Computed values

Ti6CN5 in C2/m, #12, +2% (100) biaxial strain by GFN1-xTB (tight binding) => energy difference ΔE with respect to the unstrained lattice 10.24 meV per atom, avg. in-plane stress (+ = tension) 7.673 GPa
orthorhombic SiS2 in Ibam, -1.5% uniaxial strain along [010] by PET-MAD-S 1.6+D3(BJ) (machine-learned potential) => energy difference ΔE with respect to the unstrained lattice 0.123 meV per atom, uniaxial normal stress (compression negative) -0.090 GPa
NaSi in C2/c, +2.4% biaxial strain in the (001) plane, other dimensions held by SevenNet-l3i5+D3(BJ) (machine-learned potential) => energy difference ΔE with respect to the unstrained lattice 4.301 meV per atom, avg. in-plane stress (+ = tension) 1.241 GPa
SrNbSbS6 in P312, +3% uniaxial strain along [0001] by PBEsol => energy difference ΔE with respect to the unstrained lattice 1.742 meV per atom, uniaxial normal stress (compression negative) 0.797 GPa
NiAs-type MoN in P63/mmc, +2% uniaxial strain along [1-100], other dimensions held by LDA (remark: doubtful) => energy difference ΔE with respect to the unstrained lattice 7.065 meV per atom
WMoSi4 in Cmme, #67, under biaxial strain of +2% in the (010) plane, other dimensions fixed by CHGNet 0.3.0 (machine-learned potential) => energy difference ΔE with respect to the unstrained lattice 10.89 meV per atom, avg. in-plane stress (+ = tension) 5.291 GPa
In3GaTe2S2 in P3m1, #156, +1.5% (0001) biaxial strain by PET-MAD-S 1.6+D3(BJ) (machine-learned potential) => energy difference ΔE with respect to the unstrained lattice 3.329 meV per atom, avg. in-plane stress (+ = tension) 1.183 GPa
BiSbTe2 in P3m1, #156, +2.4% (0001) biaxial strain by SevenNet-l3i5+D3(BJ) (machine-learned potential) => energy difference ΔE with respect to the unstrained lattice 5.140 meV per atom, avg. in-plane stress (+ = tension) 1.042 GPa
Fe2Co5 in I4/mmm, -1.5% biaxial strain in the (001) plane, other dimensions held by EAM (force field) => energy difference ΔE with respect to the unstrained lattice 5.145 meV per atom, avg. in-plane stress (+ = tension) -5.250 GPa
BaCaRuO4 in I4mm, #107, -3% (001) biaxial strain by CHGNet 0.3.0 (machine-learned potential) => energy difference ΔE with respect to the unstrained lattice 12.17 meV per atom, avg. in-plane stress (+ = tension) -4.801 GPa
SnSiGe2 in P-4m2, -3% uniaxial strain along [100], other dimensions held by PBE => energy difference ΔE with respect to the unstrained lattice 8.416 meV per atom, uniaxial normal stress (compression negative) -3.510 GPa
Cd4SSeTe2 in Pm, #6, -3% (001) biaxial strain by Stillinger-Weber (force field) => energy difference ΔE with respect to the unstrained lattice 15.73 meV per atom, avg. in-plane stress (+ = tension) -2.881 GPa
IrCu3Al8 in C222, #21, -3% (010) biaxial strain by PET-OMAD-S (machine-learned potential) => energy difference ΔE with respect to the unstrained lattice 15.06 meV per atom, avg. in-plane stress (+ = tension) -5.978 GPa
W3MoS8 in Pmm2, -1.5% biaxial strain in the (010) plane, other dimensions held by PET-OMat-S+D3(BJ) (machine-learned potential) => energy difference ΔE with respect to the unstrained lattice 6.888 meV per atom, avg. in-plane stress (+ = tension) -4.322 GPa
delafossite CuInO2 in R-3m, #166, under biaxial strain of +2.25% in the (0001) plane, other dimensions fixed by r2SCAN => energy difference ΔE with respect to the unstrained lattice 11.14 meV per atom, avg. in-plane stress (+ = tension) 5.528 GPa
VSn2 in Fddd, #70, -0.8% uniaxial deformation along [010] by PET-OMAD-S (machine-learned potential) => energy difference ΔE with respect to the unstrained lattice 0.559 meV per atom, uniaxial normal stress (compression negative) -1.125 GPa